Formula & Symmetry & System & measured & Method & Remark & Work function φ [eV] \\
\hline
ordered NiGe0.5Si0.5(010) & P21/m & 5.0 Å film & - & DFT-PBE & - & 4.61 \\
Ta2Nb2Mo2C3(001) & C2/m & 20.9 Å film & - & DFT-PBEsol & - & 4.52 \\
delta-titanium mononitride(110) & - & 6.0 Å film & TiN (Fm-3m): work function 4.7 eV & rVV10 & - & 3.60 \\
CaF2-type cobalt disilicide(111) & - & 18.6 Å film & CoSi2 (Fm-3m): work function 4.4 eV (approximate mid-value of reported values) & vdW-DF & - & 5.07 \\
WMo6(110) & C2/m & 12.9 Å film & - & DFT-PBEsol & - & 4.41 \\
HfPtS2Te2 & - & sheet & - & DFT-PBE & doubtful & 4.46 \\
Sb2SeTe2 & - & Br-for-Se substitution (Br_Se) in a sheet, under +0.75% of biaxial strain in its plane, 25% Br & - & DFT-PBEsol & doubtful & 4.55 \\
zirconium mononitride(10-10) & P63/mmc & 11.0 Å film & ZrN (Fm-3m): work function 3.9 eV & DFT (r2SCAN) & - & 3.61 \\
ordered Hf0.5Zr0.5N(110) & P4/mmm & 9.0 Å film & - & DFT-PBEsol & - & 2.23 \\
Ti3MoN2 & Imm2 & (100) surface, 8.3 Å film & - & DFT-PBEsol & - & 3.47 \\
HfTaS2Te2 & - & sheet & - & DFT-PBEsol & - & 4.67 \\
ordered TiSi0.5Ge0.5(100) & C2/m & 6.5 Å film & - & DFT-PBEsol & - & 3.70 \\